Calculated properties

Compound & Space group & System & lab value & Functional & Remark & Result \\
\hline
TiH2 & - & (101) film, about 8 Å thick & - & DFT (PBEsol) & - & WF 4.2 eV \\
HfN (hafnium nitride) & P6$_{3}$/mmc & (10$\bar{1}$0) face, 13.6 Å thick film & - & PET-OMat-S (machine-learned potential) & - & surface energy per unit area 1.5 J/m2 \\
V3Al3BiSb2 & C2 & - & - & PET-OMat-S (machine-learned potential) & - & K$_{0}$ 115 GPa \\
SnSi2Ge3 & Cm & - & - & DFT (PBEsol) & - & calculated widest gap in the density of states around E$_{F}$ 0.238 eV; calculated energy gap between occupied and unoccupied states 0.238 eV \\
Ta3V & P2/m & neutral V-on-Ta antisite (14-fold site), under -0.8% of biaxial strain in the (001) plane ({211} on the underlying cubic axes), 32-atom cell, Ta-rich & - & r2SCAN+SOC & doubtful: it includes the strain energy of another functional's geometry & formation energy E$_{f}$ -0.4 eV \\
fluorite-type lutetium dihydride & Fm$\bar{3}$m & neutral vacant lutetium site, 24-atom cell, H-rich growth conditions & - & DFT (PBEsol) & - & formation energy E$_{f}$ 1.5 eV \\
indium aluminum gallium nitride (In$_{3}$AlGaN$_{5}$) & Cm & - & - & GFN1-xTB (tight binding) & - & Voigt–Reuss–Hill shear modulus 37.32 GPa; VRH-averaged elastic modulus E 97.48 GPa; highest Gamma-point phonon wavenumber of the calculated cell 492.1 1/cm; Poisson's ratio from the Hill-averaged bulk and shear moduli 0.306; Vickers hardness H$_{V}$ from an empirical formula 5.636 GPa; longitudinal wave velocity of the polycrystalline aggregate 4.893 km s⁻¹ \\
scandium indium aluminum nitride (Sc$_{5}$InAlN$_{7}$) & Cm & neutral vacant scandium site (site 4 of 5), 28 atoms per supercell & - & DFT (PBEsol) & doubtful: the moment doesn't fit the electron count, so bands are partly filled on this k-mesh & calculated widest gap in the density of states around E$_{F}$ 1.078 eV; calculated energy gap between occupied and unoccupied states 0.000 eV \\
yttrium indium nitride (Y$_{2}$InN$_{3}$) & I4/mmm & neutral indium self-interstitial, 30-atom supercell, referenced to the pure elements & - & RPBE & doubtful: it includes the strain energy of another functional's geometry & formation energy E$_{f}$ 9.1 eV \\
BaS$_{2}$ (barium disulfide) & Cmcm & (001) face, 9.0 Å thick film & - & DFT (PBEsol) & - & electron affinity (EA) 3.1 eV \\
ScTaO4 & Cmmm & (100) surface, 10.1 Å film & - & MACE-MPA-0 (machine-learned potential) & - & surface energy per unit area 1.8 J/m2 \\
intermetallic PdCu$_{7}$ & Pmmm & cadmium at the copper position (site 4 of 4), 14.3% Cd doping & - & TPSS & - & average DOS within approximately ±0.4 eV of the Fermi level 0.301 states/eV per atom \\
yttrium tantalum niobium oxide (Y$_{2}$TaNbO$_{8}$) & C2 & phosphorus at the oxygen position (site 4 of 4), site fraction 1/16 & - & r2SCAN+rVV10 & doubtful: it includes the strain energy of another functional's geometry & substitution energy E$_{sub}$ 7.8 eV \\
wurtzite zinc selenide(10$\bar{1}$0) surface & P6$_{3}$mc & 10.4 Å thick film & ZnSe (F-43m): electron affinity = 4.09 eV (300 K) & DFT (PBEsol) & - & electron affinity (EA) 4.0 eV \\
CsI (cesium iodide) & - & (001) slab, roughly 12 Å in thickness, outermost Cs sites occupied by Ag & - & rSCAN & - & valence band maximum below the vacuum level 6.7 eV \\
LiSi$_{2}$N$_{3}$(110) surface & Cmc2$_{1}$ & 13.8 Å thick film & - & DFT (PBE) & - & avg. NN distance r$_{NN}$ 1.759 Å; film thickness (nucleus to nucleus) 12.47 Å; shortest interatomic distance d$_{min}$ 1.646 Å \\
InS (indium monosulfide) & P$\bar{6}$m2 & two-dimensional crystal, 4-layer stack & - & DFT (LDA) & - & electron affinity (EA) 5.2 eV \\
WGeSi(100) surface & I4mm & 8.1 Å thick film & - & r2SCAN+SOC & doubtful: it includes the strain energy of another functional's geometry & surface energy per unit area 2.4 J/m2 \\
H$_{4}$NF(10$\bar{1}$0) surface & P6$_{3}$mc & 3.8 Å thick film & - & DFT (LDA) & - & valence band maximum below the vacuum level 7.1 eV \\
lithium cobalt arsenide (LiCoAs) & P4/nmm & neutral arsenic antisite on the lithium site, 24-atom supercell, referenced to the pure elements & - & PW91 & doubtful: it includes the strain energy of another functional's geometry & formation energy E$_{f}$ 2.2 eV \\
zirconium titanium nitride (ZrTi$_{5}$N$_{6}$) & C2/m & (100) face, 12.8 Å thick film & - & vdW-DF-C09 & - & average DOS within approximately ±0.2 eV of the Fermi level 0.411 states/eV per atom \\
Ga$_{2}$AlInAsPSb$_{2}$ & Cm & - & - & SevenNet-l3i5 (machine-learned potential) & - & formation energy from the elements -0.2 eV per atom \\
NbAl12 & Im-3 & neutral Al interstitial, 26-atom cell, Al-rich & - & optB88-vdW & doubtful: it includes the strain energy of another functional's geometry & formation energy E$_{f}$ 1.5 eV \\
scheelite lanthanum niobate(001) surface & - & 5.7 Å thick film & - & DFT (PBEsol) & - & avg. NN distance r$_{NN}$ 1.940 Å; film thickness (nucleus to nucleus) 4.595 Å; shortest interatomic distance d$_{min}$ 1.822 Å \\